| Compound | Case | Theory | Remark | Result |
|---|---|---|---|---|
| bare NiSi(010), in the setting Pnma, whose b is the shortest axis | surface Ni atom (bonded to 4 Si, and to N and Ta of the adsorbate; 0.4 Å above the adsorbate-free surface's top heavy atom) beside reacted Ta(NMe2)5 (split into C8H24N4Ta (on Ni and Si) and C2H6N (on Ni and Si)), coverage 0.44 per nm² | r2SCAN on r2SCAN+rVV10 geometries | the thin slab distorts; the surface is metastable, as it has a lower form; other products may be lower | ground-state q_Bader(Ni) -0.31 e; final-state Bader charge of Ni, including the core-hole charge 0.04 e |
| an extra Ni atom in amorphous Zr2Al2O7 | charge 0, mean over cells | r2SCAN meta-GGA | a learned potential made the glass; charge or spin leaves the guest in some cells | Bader charge of Ni in the initial-state minimum before the hop 0.49 e; total magnetic moment in the initial state of migration 1 Bohr magnetons; Ni nearest-neighbor distance before migration 1.93 Å; initial-state strain energy of the glass matrix for migration 1.41 eV |
| an extra Ni atom in amorphous ZnSnO3 | charge +2, mean over cells' lowest sites | r2SCAN meta-GGA | a learned potential made the glass | Q_B(Ni) 1.27 e; total spin magnetic moment 2 Bohr magnetons |
| NiAl(110) (clean surface) | surface Ni atom (bonded to 6 Al and 4 Ni, and to C of the adsorbate; level with the adsorbate-free surface's top heavy atom) beside adsorbed MgCp2 (with a ligand detached from its metal), adsorbed at an areal density of 1.08/nm² | r2SCAN on r2SCAN+rVV10 geometries | partly dissociated, with a bond stretched by over 18% | ground-state q_Bader(Ni) -1.27 e; final-state Bader charge of Ni, including the core-hole charge -0.52 e |
| interstitial Ni atom in a-SiO2 with an OH:Si ratio of 1:6 | q = 0, ensemble mean over amorphous models, lowest-energy site in each | r2SCAN meta-GGA | the glass is a bond-switching model | Q_B(Ni) 1.15 e; total spin magnetic moment 2 Bohr magnetons |
| Ni dissolved interstitially in a-SiCN:H with 21% H | q = +1, ensemble mean over amorphous models, lowest-energy site in each | r2SCAN meta-GGA | the glass is a bond-switching model; the guest binds to a flaw of the glass in some cells | Q_B(Ni) 0.41 e; total spin magnetic moment 1 Bohr magnetons |